Calculated properties

r2SCAN meta-GGA gives the random-alloy phase of (Al₀.₇₅As₀.₂₅)₂O₃ (space group R3̄c, No. 167) (remark: The cell didn't keep the structure that is given, since its atoms moved up to 2.2 Å from their sites, so its values are those of a distorted form) an average volume per atom of 10.6 Å^3/atom.
r2SCAN meta-GGA predicts that the (001) surface plane of orthorhombic Ca₂AuZn (space group Amm2, No. 38) (outermost layer Ca, subsurface Au) has an E_vac − EF of 2.70 eV.
r2SCAN meta-GGA gives a neutral vacancy on the titanium sublattice in orthorhombic TiGeO₄ (space group Cmmm, No. 65) (titanium-rich environment) a defect formation enthalpy ΔHf of 14.73 eV.
r2SCAN meta-GGA gives the (111) surface plane of cubic LiMgAuSn (space group F4̄3m, No. 216) (outermost layer half a layer of Li, subsurface Sn and, on the other side, outermost layer half a layer of Li, subsurface Mg) an averaged surface energy E_surf of 0.57 J/m^2 and a tensile surface stress averaged over both faces and all in-plane directions of 2.5 N/m.
r2SCAN meta-GGA gives the (110) surface of Nb5Ga3 (space group I4/mcm) (ending in half a plane of Ga over 2 Nb) a tensile surface stress τ averaged over in-plane directions of 3.4 N/m.
r²SCAN with HSE06 band edges predicts that nitrogen substituting for oxygen in monoclinic Na₂BeB₂O₅ (space group C2/c, No. 15) (Wyckoff position 4e (0, 0.43, 0.25), at the chemical potential limit most favorable to the defect) has a formation energy with the Fermi level at midgap of 2.16 eV.
r²SCAN with HSE06 band edges predicts that a vacancy on the germanium sublattice in orthorhombic Bi₂GeO₅ (space group Cmc2₁, No. 36) (at the allowed chemical potentials that minimize its formation energy) has an E_form at the VBM (q = +4) of 2.04 eV, an E_form at the VBM (q = +3) of 1.25 eV, an E_form at the VBM (q = +1) of 3.15 eV, an E_form at the VBM (q = 0) of 3.49 eV, an E_form at the VBM (q = -1) of 5.48 eV and an E_form at the VBM (q = -2) of 7.39 eV.
r2SCAN meta-GGA predicts that germanium substituting for silicon next to germanium substituting for silicon in beta-Si₃N₄ has an E_rel (lowest found at r = 3.89 Å, q = 0, zero at the nearest pair) of -0.06 eV.
r2SCAN meta-GGA predicts that the (101) surface plane of tetragonal TmPt₂Si₂ (space group I4/mmm, No. 139) (outermost layer half a layer of Tm, subsurface Pt) has an E_vac − EF of 3.65 eV.
r2SCAN meta-GGA gives the (101̄4) surface plane of rhombohedral Ba₂NH (space group R3̄m, No. 166) (outermost layer Ba, subsurface NH) a change in distance of the outermost Ba atoms from the slab midplane on relaxation of -0.04 angstrom.
r2SCAN meta-GGA predicts that the dilute limit of Ga doping in zeta-Fe2N-type W₂C (remark: it replaces W) has a solution enthalpy at the solid solubility limit of 1.99 eV and a volume change of 0.0 Å³ per solute atom.
HSE06 hybrid DFT gives lanthanum substituting for tin in tetragonal rutile SnO₂ (remark: further charges may be stable) an E_ZPL (electron capture, initial charge 0) of 2.22 eV, a relaxation energy for electron capture in charge state 0 of 1.30 eV, a mean phonon energy ħω for electron capture at q = 0 of 56 meV, a Huang–Rhys factor S (lower bound, electron capture, q = 0) of 23.1, a classical NMP barrier (e⁻ capture, initial charge state 0) of 0.17 eV and an emission peak energy for radiative electron capture in charge state 0 of 0.93 eV.